Computed values

r²SCAN predicts that tetragonal ordered Mg0.5Hg0.5S (space group P4/mmm, No. 123) has a formation energy of -0.84 eV per atom.
GGA-PBEsol predicts that Ni2TlS2 (space group I4/mmm) has a formation energy of -0.38 eV per atom.